First-principles data

formula  space group  system  theory  result
La<sub>7</sub>ScMo<sub>6</sub>O<sub>30</sub>  R-3, no. 148  -  r2SCAN+U  B<sub>0</sub> 111 GPa
TlInGaI<sub>3</sub>(013) slab  P2<sub>1</sub>/m, no. 11  -  r2SCAN+rVV10  surface energy σ 0.21 J m-2
VAsO<sub>3</sub>  R-3, no. 148  temperature: 300  r2SCAN+rVV10  fractional four-phonon contribution to the inverse lifetime of heat-carrying phonons at 300 K from Boltzmann transport theory at the r2SCAN level 4.0 %; phonon mean free path at 50% cumulative lattice thermal conductivity at 300 K (BTE, r2SCAN) 149.1 nm
CdAs<sub>2</sub>  Aea2, no. 41  -  r2SCAN+rVV10  V/N 27.0 Å³ per atom
CoAl<sub>5</sub>(BO<sub>3</sub>)<sub>6</sub>  P-3, no. 147  temperature: 300  hybrid DFT (HSE06)  largest principal value of the lattice thermal conductivity tensor at 300 K (HSE06, phonon BTE) 35.98 W/m·K; isotopically pure mean κ<sub>L</sub> at 300 K (HSE06, BTE) 34.32 W/m·K; four-phonon scattering rate normalized to the total rate for heat-carrying phonons at 300 K (BTE at the HSE06 level) 2.2 %; phonon mean-free-path at a normalised accumulated thermal conductivity of 0.5 at 300 K (Peierls–Boltzmann equation, HSE06) 46.4 nm; lattice thermal conductivity κ<sub>a</sub> at 300 K (Boltzmann transport, HSE06 hybrid functional) 35.98 W/m·K; HSE06-BTE κ<sub>l</sub> ∥ b at 300 K 35.98 W/m·K
Y<sub>6</sub>FeSb<sub>2</sub>  P-62m, no. 189  wavelength: 555, thickness: 10  r2SCAN, from the optical spectrum  Drude plasma frequency 1.41 eV
Ag<sub>3</sub>Hg<sub>2</sub>AsI<sub>4</sub>  I-4m2, no. 119  -  hybrid DFT (HSE06)  calculated direct band gap 1.18 eV; calculated band gap including spin-orbit coupling 0.96 eV
LiTaCo2  Fm-3m  -  DFT (r2SCAN)  volumetric mass density 10.15 g cm⁻³; energy relative to competing phases 126 meV/atom; cohesive energy per atom 4.72 eV per atom; DOS(E<sub>F</sub>) 0.34 per eV per atom
MgTiMoO<sub>6</sub>  R3, no. 146  -  r2SCANh  magnetization M 0.00 μ_B/atom
Ag<sub>2</sub>InGaTe<sub>2</sub>Se<sub>2</sub>(110) slab  C2, no. 5  -  DFT (r2SCAN)  surface energy σ 0.32 J m-2
InAl<sub>4</sub>P<sub>5</sub>  I-4, no. 82  -  r2SCAN+rVV10, at 300 K with vibrations  mean atomic volume at T = 300 K (r²SCAN, lattice vibrations included) 21.45 Å³ per atom
LiTiZn<sub>2</sub>(111) slab  Fm-3m, no. 225  -  DFT-PBEsol  surface energy σ 1.56 J m-2
HgBe<sub>3</sub>Te<sub>4</sub>  I-42m, no. 121  -  DD-r2SCANH with spin-orbit coupling  calculated VBM–CBM gap 1.79 eV
Sr<sub>3</sub>Zr<sub>2</sub>Ti(BO<sub>3</sub>)<sub>6</sub>  P-1, no. 2  -  DFT (r2SCAN)  volumetric mass density 3.93 g cm⁻³; energy relative to competing phases 8 meV/atom; cohesive energy per atom 6.79 eV per atom
TlHoSe<sub>2</sub>  R-3m, no. 166  -  a model fitted to full electron-phonon transport (PBEsol, on bands fitted to HSE06's)  optimal orientation-averaged n-type S²σ from a model fitted to full e-ph matrix elements 13 μW/(cm K²)
ZrB  R-3m, no. 166  -  DFT (r2SCAN)  rms electron velocity at the Fermi level 4.95 10⁵ m/s; plasma energy along the a direction 4.33 eV; plasma energy along the b direction 4.33 eV; Drude plasma frequency for E ∥ c 2.05 eV
Pb<sub>2</sub>MgMn<sub>2</sub>Se<sub>3</sub>Br<sub>4</sub>  C2/m, no. 12  -  r2SCAN+U+rVV10  volumetric mass density 5.89 g cm⁻³; energy relative to competing phases 33 meV/atom
Au3Ge5P6  I-43m  -  r2SCAN+rVV10  calculated VBM–CBM gap 0.62 eV
BaGa<sub>4</sub>(112) slab  I4/mmm, no. 139  -  r2SCAN+rVV10  WF 3.57 eV
Cs2PbTe4  Pnma  (100) surface  r2SCAN+rVV10  surface energy σ 0.23 J m-2
MoSiSe<sub>2</sub>S<sub>2</sub>  P3m1, no. 156  -  hybrid DFT (HSE06)  calculated direct band gap 1.53 eV
Dy3PaNi4B16  I-4m2  (111) surface, no spin  DFT (r2SCAN)  WF 4.16 eV
Zr<sub>3</sub>BN  Cmcm, no. 63  -  DFT (r2SCAN)  V/N 15.0 Å³ per atom
Zn<sub>4</sub>TeSe<sub>3</sub>(210) slab  P-43m, no. 215  -  r2SCAN+rVV10  surface energy σ 0.78 J m-2
ZnGa<sub>2</sub>GeN<sub>4</sub>  Pmn2<sub>1</sub>, no. 31  -  DFT (r2SCAN)  high-frequency dielectric constant ε<sub>∞</sub> (r2SCAN) 5.45
Th<sub>3</sub>As<sub>4</sub>  I-43d, no. 220  -  DFT (r2SCAN)  formation enthalpy -1.56 eV per atom
CaMgAlCN  P3m1, no. 156  -  DFT (r2SCAN)  V/N 13.0 Å³ per atom
CuMoO4  Cm  -  hybrid DFT (HSE06)  calculated direct band gap 3.30 eV
Sc2S3  Fddd  temperature: 300  Boltzmann equation in PET-MAD, on a structure that the potential relaxed and DFT didn't  coherence (tunnelling) conductivity normalised to total κ<sub>L</sub> at 300 K (BTE, MLIP force constants) 7.07 %; relative contribution of four-phonon processes to the scattering of heat-carrying modes at 300 K, from the Boltzmann transport equation with a machine-learned potential 3.4 %; phonon mean free path at 50% cumulative lattice thermal conductivity at 300 K (BTE, machine-learning potential) 44.6 nm; MLIP lattice thermal conductivity in the a direction at 300 K from the phonon BTE 5.95 W/m·K; κ<sub>L</sub> along b at 300 K (BTE, MLIP) 4.91 W/m·K; MLIP-based BTE lattice thermal conductivity along c at 300 K 5.65 W/m·K
Sc3Pd7Au2  Cmmm  -  r2SCAN+rVV10  formation enthalpy -0.90 eV per atom
LaYSn<sub>2</sub>O<sub>7</sub>  Imma, no. 74  -  DFT (r2SCAN)  rigidity modulus 93 GPa; elastic modulus (E) 238 GPa
Li<sub>4</sub>Ag<sub>2</sub>Te<sub>3</sub>(01-14) slab  P-3m1, no. 164  -  r2SCAN+D4  surface energy σ 0.39 J m-2